{"compound": "the gas-phase dissociative ionization e⁻ + TiCl(NH2)3 → TiCl(NH2)2 + NH2⁺ + 2 e⁻", "method": "CCSD(T)//ωB97X-D3(BJ)", "remark": "not checked against measurements; some of this molecule's thresholds have a large triples correction", "thermochemical threshold energy at 0 K [eV]": 14.86}
{"compound": "gas-phase ion-pair formation e⁻ + GaH2Et → GaH2⁻ + C2H5⁺ + e⁻", "method": "CCSD(T)//ωB97X-D3(BJ)", "remark": "not checked against measurements", "thermochemical threshold energy at 0 K [eV]": 9.95}
{"compound": "the gas-phase dissociative ionization e⁻ + RuFCl2 → RuFCl + Cl⁺ + 2 e⁻", "method": "PBE0-D3(BJ)//ωB97X-D3(BJ)", "remark": "not checked against measurements", "thermochemical threshold energy at 0 K [eV]": 15.43}
{"compound": "the gas-phase dissociative ionization e⁻ + ZnMe(SiCl3) → Zn(SiCl3)⁺ + CH3 + 2 e⁻", "method": "PBE0-D3(BJ)//ωB97X-D3(BJ)", "remark": "not checked against measurements", "thermochemical threshold energy at 0 K [eV]": 10.20}
{"compound": "dissociative electron attachment to gas-phase SiHFBr yielding H⁻ and SiFBr", "method": "B2GP-PLYP-D3(BJ)//ωB97X-D3(BJ)", "remark": "not checked against measurements", "thermochemical threshold energy at 0 K [eV]": 1.38}
{"compound": "dissociative electron attachment to gas-phase SiH3Cl yielding H⁻ and SiH2Cl", "method": "r²SCAN-D4//ωB97X-D3(BJ)", "remark": "not checked against measurements", "thermochemical threshold energy at 0 K [eV]": 3.01}
{"compound": "gas-phase dissociative ionization e⁻ + Mo(O)EtCl → Mo(O)Et⁺ (rearranged) + Cl + 2 e⁻", "method": "r²SCAN-D4//ωB97X-D3(BJ)", "remark": "not checked against measurements; a ground state's spin is unsure", "thermochemical threshold energy at 0 K [eV]": 11.90}
{"compound": "dissociative electron attachment to gas-phase CF2I2 yielding CFI2⁻ + F", "method": "CCSD(T)//ωB97X-D3(BJ)", "remark": "not checked against measurements", "thermochemical threshold energy at 0 K [eV]": 2.17}
{"compound": "the gas-phase dissociative electron attachment e⁻ + Ti(C5Me5)(OMe)2 → Ti(C5Me5)(OMe) + OCH3⁻", "method": "ωB97M-V//ωB97X-D3(BJ)", "remark": "not checked against measurements", "thermochemical threshold energy at 0 K [eV]": 2.99}
{"compound": "the gas-phase dissociative ionization e⁻ + Ta(NtBu)F → TaF + NtBu⁺ (rearranged) + 2 e⁻", "method": "PBE0-D3(BJ)//ωB97X-D3(BJ)", "remark": "not checked against measurements", "thermochemical threshold energy at 0 K [eV]": 11.85}
{"compound": "the gas-phase dissociative electron attachment e⁻ + AlCl2(NC4H8) → AlCl2⁻ + NC4H8", "system": "ligand: pyrrolidino", "method": "ωB97M-V//ωB97X-D3(BJ)", "remark": "not checked against measurements", "thermochemical threshold energy at 0 K [eV]": 1.58}
{"compound": "formation of the ScH(OH)⁺/H⁻ ion pair in electron collisions with free ScH2(OH) molecules", "method": "PBE0-D3(BJ)//ωB97X-D3(BJ)", "remark": "not checked against measurements", "thermochemical threshold energy at 0 K [eV]": 8.63}